{"compound": "HfSnZr2O6S2", "space_group": "Fmm2", "method": "DFT (PBEsol)", "energy of formation [eV per atom]": -2.52}
{"compound": "TiIrO4", "space_group": "Cmmm", "method": "DFT (LDA)", "energy of formation [eV per atom]": -2.32}
{"compound": "SnZr2NbO8", "space_group": "P-4m2", "method": "DFT (PBE)", "energy of formation [eV per atom]": -2.61}
{"compound": "Hf3ScTi4Si8", "space_group": "Pm", "method": "WC", "remark": "doubtful: it includes the strain energy of another functional's geometry", "energy of formation [eV per atom]": -0.85}
{"compound": "AlB3N3As", "space_group": "Pmm2", "method": "MS2", "remark": "doubtful: it includes the strain energy of another functional's geometry", "energy of formation [eV per atom]": -0.39}
{"compound": "Cs2AgSbI6", "space_group": "Fm-3m", "method": "PW91", "remark": "doubtful: it includes the strain energy of another functional's geometry", "energy of formation [eV per atom]": -0.97}
{"compound": "In4P3As", "space_group": "Pmm2", "method": "PET-MAD-S 1.6 (machine-learned potential)", "energy of formation [eV per atom]": -0.37}
{"compound": "CoFe", "space_group": "Imma", "method": "DFT (PBEsol)", "energy of formation [eV per atom]": 0.07}
{"compound": "Ge2SnN4", "space_group": "Pm", "method": "DFT (PBEsol)", "energy of formation [eV per atom]": -0.01}
{"compound": "zirconium disulfide", "space_group": "Fm-3m", "method": "DFT (LDA)", "remark": "doubtful: it includes the strain energy of another functional's geometry", "energy of formation [eV per atom]": -1.48, "measured": "ZrS2 (P-3m1): formation enthalpy -135.3 kcal/mol (298 K)"}
{"compound": "CoZrNi2Si4", "space_group": "Pm", "method": "DFT (PBEsol)", "energy of formation [eV per atom]": -0.56}
{"compound": "ordered SnZr0.5Ti0.5O3", "space_group": "P4mm", "method": "revTPSS", "remark": "doubtful: it includes the strain energy of another functional's geometry", "energy of formation [eV per atom]": -2.37}
{"compound": "ordered Ti2Al0.5In0.5N", "space_group": "P-6m2", "method": "DFT (r2SCAN)", "energy of formation [eV per atom]": -1.26}
{"compound": "Pb2ZrSnO6", "space_group": "I4/m", "method": "DFT (PBEsol)", "energy of formation [eV per atom]": -2.02}
{"compound": "SnHg3Hf4O12", "space_group": "Im-3", "method": "DFT (r2SCAN)", "remark": "doubtful: it includes the strain energy of another functional's geometry", "energy of formation [eV per atom]": -2.51}
{"compound": "half-Heusler ScPtSb", "method": "DFT (PBEsol)", "energy of formation [eV per atom]": -1.19}
{"compound": "ScAu2FeO4", "space_group": "C2/m", "method": "DFT (PBE)", "energy of formation [eV per atom]": -1.48}
{"compound": "Sn3Ge4Si3", "space_group": "R3m", "method": "PET-OMat-S (machine-learned potential)", "energy of formation [eV per atom]": 0.10}
{"compound": "LiZn4PBi2", "space_group": "P4/mmm", "method": "DFT (PBEsol)", "energy of formation [eV per atom]": 0.07}
{"compound": "W3Hf5Si6Ge2", "space_group": "Pmm2", "method": "DFT (LDA)", "remark": "doubtful: it includes the strain energy of another functional's geometry", "energy of formation [eV per atom]": -0.29}
{"compound": "MnNi", "space_group": "R-3m", "method": "PET-OMat-S (machine-learned potential)", "energy of formation [eV per atom]": 0.06}
{"compound": "ordered In0.5GaAl0.5S3", "space_group": "R3", "method": "SevenNet-l3i5 (machine-learned potential)", "energy of formation [eV per atom]": -0.61}
{"compound": "Ti2Fe4PbC", "space_group": "R-3m", "method": "DFT (PBEsol)", "energy of formation [eV per atom]": 0.25}
{"compound": "HfCoPdSi2", "space_group": "Cmme", "method": "DFT (LDA)", "remark": "doubtful: it includes the strain energy of another functional's geometry", "energy of formation [eV per atom]": -0.78}